Calculated properties

r2SCAN run on zirconium ruthenium germanide ZrRuGe (Ima2) finished: ρ = 8.89 g/cm3, energy relative to competing phases = -113 meV/atom, E_coh = 6.14 eV per atom, N(E_F) = 0.34 per eV per atom
r2SCAN+rVV10 with HSE06 band edges run on Mg₂Sn (110) [Fm-3m] with a RbAu (110) [Pm-3m] overlayer finished: VBO (RbAu − Mg₂Sn) = -0.609 eV, CBO (RbAu − Mg₂Sn) = -0.470 eV
r2SCAN+rVV10 run on Pt₂Si₃ (0001) [P6₃/mmc] grown on W (111) [Im-3m] finished: W_sep = 4.39 J/m^2, shortest film–substrate distance = 2.45 angstrom, ΔΦ (Pt₂Si₃ relative to W) = -0.0218 eV
r2SCAN+rVV10 run on SiTe₂ (0001) [P-3m1] grown on AlGaAs₂ (112) [P-4m2] [zincblende (110)] finished: shortest film–substrate distance = 2.61 angstrom, potential step due to the interface dipole = 0.260 eV
r2SCAN+rVV10 run on CaO (100) [Fm-3m] grown on Si (111) [Fd-3m], lattice match 3 finished: shortest film–substrate distance = 1.75 angstrom
r2SCAN+rVV10 with HSE06 band edges run on Fm-3m CaF2(110) on Fm-3m CeO2(110), fit 2 finished: VBO (CaF₂ − CeO₂) = -2.58 eV, CBO (CaF₂ − CeO₂) = 3.43 eV
r2SCAN+rVV10 run on CaMg₂As₂ (0001) [P-3m1] grown on SrTiO₃ (110) [Pm-3m] finished: W_sep = 0.923 J/m^2, shortest film–substrate distance = 1.96 angstrom, potential step due to the interface dipole = 0.110 eV
r2SCAN+rVV10 with HSE06 band edges run on BiITe/HgI₂ van der Waals heterostructure finished: CBO (BiITe − HgI₂) = -0.744 eV
r2SCAN+rVV10 run on ZrN (100) [Fm-3m] grown on AlGaN₂ (010) [Pmc2₁] [wurtzite (10-10)] finished: shortest film–substrate distance = 2.23 angstrom, potential step due to the interface dipole = -2.11 eV
r2SCAN with HSE06 band edges run on Ru–CdTe (001) interface (remark: this method failed a lab check: a barrier's change between two contacts on one III–V crystal; this method failed a lab check: a barrier's change between two nitrides or other such compounds on Si or Ge) finished: Schottky barrier to the conduction band = 0.601 eV, Schottky barrier to the valence band = 0.642 eV
r2SCAN+rVV10 run on film of Ru (0001) on HfO₂ (210) (polar orthorhombic hafnia type) (remark: this method failed a lab check: a work of adhesion's change between two substrates) finished: W_sep = 1.65 J/m^2, work of adhesion (lesser of the work of separation and twice the metal surface energy) = 1.65 J/m^2, equilibrium wetting angle θ_eq = 119 °
r2SCAN+rVV10 with HSE06 band edges run on film of TaB₂ (0001) [P6/mmm] on Sr₂NI (0001) [R-3m] (remark: this method failed a lab check: a barrier's change between two metals on one substrate) finished: Schottky barrier to the conduction band = 0.807 eV, Schottky barrier to the valence band = 1.99 eV
r2SCAN+rVV10 run on double-layer LiAlP₂S₆ finished: out-of-plane interlayer force constant per unit area = 44.8 GPa/nm, interlayer shear stiffness = 13.9 GPa/nm, spacing between the closest atomic planes of the two layers = 2.93 angstrom
r2SCAN+rVV10 with HSE06 band edges run on CaMoO₄ (001) [I4₁/a] with a MgIn₂S₄ (100) [Fd-3m] overlayer finished: VBO (MgIn₂S₄ − CaMoO₄) = 1.45 eV, CBO (MgIn₂S₄ − CaMoO₄) = -0.640 eV
r2SCAN+rVV10 with HSE06 band edges run on WTeS/ZrS₂ van der Waals heterostructure (remark: this method failed a lab check: barrier for holes) finished: VBO (ZrS₂ − WTeS) = -0.930 eV
r2SCAN+rVV10 with HSE06 band edges run on P63/mmc ScAl3C3(10-14) on Fdd2 TiP2S6(110) finished: VBO (ScAl₃C₃ − TiP₂S₆) = 0.943 eV, CBO (ScAl₃C₃ − TiP₂S₆) = -0.653 eV
r2SCAN with HSE06 band edges run on LuSi–Si (001) interface finished: Schottky barrier to the conduction band = 0.263 eV, Schottky barrier to the valence band = 0.856 eV
r2SCAN+rVV10 run on AlSb (111)B [F-43m] grown on WS₂ (0001) [P6₃/mmc] finished: W_sep = 0.446 J/m^2, shortest film–substrate distance = 2.40 angstrom, potential step due to the interface dipole = 0.211 eV
HSE06 + SOC run on GaP/AlAsP (P content 25%) (substrate: GaP(001)) finished: CBO (AlAs₀.₇₅P₀.₂₅ − GaP) = -0.545 eV, VBO (GaP − AlAs₀.₇₅P₀.₂₅) = 0.0313 eV, theoretical energy gap of GaP = 2.22 eV, theoretical energy gap of AlAs₀.₇₅P₀.₂₅ = 1.70 eV
r2SCAN+rVV10 run on PtSe₂ monolayer/PdBi₂ finished: rigid work of separation = 0.413 J/m^2, height of the monolayer above the substrate surface = 3.18 angstrom, work function Φ of the contact = 3.83 eV, change in E_vac after adding the 2D layer = 0.852 eV
r2SCAN run on orthorhombic CaHfO3 (Pnma) finished: ρ = 6.98 g/cm3, energy relative to competing phases = -38 meV/atom, E_coh = 7.05 eV per atom
r2SCAN+rVV10 run on Li₂O (111) [Fm-3m] grown on MoTe₂ (0001) [P6₃/mmc] finished: W_sep = 0.331 J/m^2, shortest film–substrate distance = 2.97 angstrom, potential step due to the interface dipole = -0.598 eV
r2SCAN+rVV10 run on AlP (100) [F-43m] grown on AlNbO₄ (001) [C2/m] finished: W_sep = 0.876 J/m^2, shortest film–substrate distance = 1.83 angstrom, potential step due to the interface dipole = 1.85 eV
r2SCAN+rVV10 run on NiSi (001) [Pnma] grown on CaAl₄O₇ (110) [C2/c] (remark: this method failed a lab check: work of separation) finished: W_sep = 1.89 J/m^2
r2SCAN+rVV10 with HSE06 band edges run on SiO₂ (100) [P4₁2₁2] with a BaTiO₃ (11-20) [R3m] overlayer finished: VBO (BaTiO₃ − SiO₂) = 1.39 eV, CBO (BaTiO₃ − SiO₂) = -2.50 eV
r2SCAN+rVV10 run on Pa-3 CuS2(100) on P4/nmm BaHfN2(001) finished: shortest film–substrate distance = 3.21 angstrom, potential step due to the interface dipole = 3.17 eV
DD-r2SCANH with spin-orbit coupling run on luzonite Ga₀.₇₅Al₀.₂₅As finished: theoretical bandgap = 1.63 eV [measured: Ga0.75Al0.25As (alloy, F-43m): band gap = 1.81 eV (film, 300 K, direct, reflectivity)]
r2SCAN+rVV10 run on Fm-3m TiN(100) on Pm-3m PrCd(100) finished: W_sep = 1.69 J/m^2, shortest film–substrate distance = 2.49 angstrom, ΔΦ (TiN relative to PrCd) = -0.0514 eV
r2SCAN run on stack with a mixed oxide of strontium (75%) and sodium (25%) between amorphous SiO₂ and amorphous HfO₂ (remark: a learned potential made the glass) finished: threshold voltage shift = -1.18 V, thickness gain = 2.31 angstrom, formation energy per cation from the crystalline oxide = -1.15 eV
r2SCAN+rVV10 with HSE06 band edges run on film of Ta₅Si₃ (211) [I4/mcm] on Bi₂O₃ (11-1) [P2₁/c] (remark: this method failed a lab check: a barrier's change between two metals on one substrate) finished: Schottky barrier to the conduction band = 0.902 eV, Schottky barrier to the valence band = 2.16 eV
r2SCAN+rVV10 run on Ag (111) [Fm-3m] grown on CoGe (100) [C2/m] finished: W_sep = 2.14 J/m^2, shortest film–substrate distance = 2.62 angstrom, ΔΦ (Ag relative to CoGe) = -0.0983 eV
r2SCAN+rVV10 with HSE06 band edges run on AlInN₂ (110) [Pmc2₁] [wurtzite (10-10)] with a SnSe₂ (0001) [P-3m1] overlayer finished: VBO (SnSe₂ − AlInN₂) = 0.456 eV, CBO (SnSe₂ − AlInN₂) = -0.790 eV